First-principles data

With r2SCAN ΔSCF on r2SCAN+rVV10 geometries, we obtain for a C atom (in C9H17N2Zr; bonded to 3 H and N; one of 4 alike) of the adsorbed product of the step O-H* + ZrCp(NMe2)3 → O-Zr(C5H5)(NMe2)2* + HNMe2 on hydroxylated monoclinic HfO2(-111) surface (2.3 terminal OH/nm², 2.3 bridging OH/nm²) (surface coverage 0.76 nm⁻²) (remark: its lab check passed, but had no case like this; the product may have lower forms) a C 1s BE (vs. E_vac of the adsorbate-free surface, one-point calibration to experiment) of 290.24 eV.
With PBEsol ΔSCF on r2SCAN+rVV10 geometries, we obtain for a C atom (bonded to 2 H, N and C; one of 4 alike) of intact adsorbed Zr(NEtMe)4 on dehydrated a-SiO2 (strained, exposed Si sites, 1.4 free OH nm⁻²) (surface coverage 0.69 nm⁻²) (remark: its lab check passed, but had no case like this; one small patch, and a learned potential made the glass; the surface is metastable, as it has a lower form; at best metastable, as a reacted form is lower) a C 1s BE (vs. E_vac of the adsorbate-free surface, one-point calibration to experiment) of 291.19 eV.
With HSE06 ΔSCF on r2SCAN+rVV10 geometries, we obtain for a C atom (bonded to H and 2 C, and to Ti of the surface; one of 2 alike) of intact adsorbed MgCp2 on clean anatase TiO2(101) surface (surface coverage 0.86 nm⁻²) (remark: its lab check passed, but had no case like this; partly dissociated, with a bond stretched by over 18%) a C 1s BE (vs. E_vac of the adsorbate-free surface, one-point calibration to experiment) of 288.69 eV.
With r2SCAN ΔSCF on r2SCAN+rVV10 geometries, we obtain for a C atom (bonded to H, 2 C and Mg; C-C 1.40 to 1.43 Å, C-Mg 2.42 Å) of intact adsorbed MgCp2 on amorphous Al2O3 with 7.2 F per nm² (coverage 0.90 per nm²) (remark: its lab check passed, but had no case like this; one small patch, and a learned potential made the glass; the surface is metastable, as it has a lower form; partly dissociated, with a bond stretched by over 18%; a bond of the surface opens) a C 1s BE (vs. E_vac of the adsorbate-free surface, one-point calibration to experiment) of 290.82 eV.
With PBEsol ΔSCF on r2SCAN+rVV10 geometries, we obtain for a C atom (bonded to H and 2 C; one of 5 alike) of intact adsorbed aniline on a-Si3N4 terminated by F (4.3 nm⁻²) and NH (4.3 nm⁻²) (surface coverage 0.86 nm⁻²) (remark: its lab check passed, but had no case like this; one small patch, and a learned potential made the glass; the surface is metastable, as it has a lower form) a C 1s BE (vs. E_vac of the adsorbate-free surface, one-point calibration to experiment) of 289.98 eV.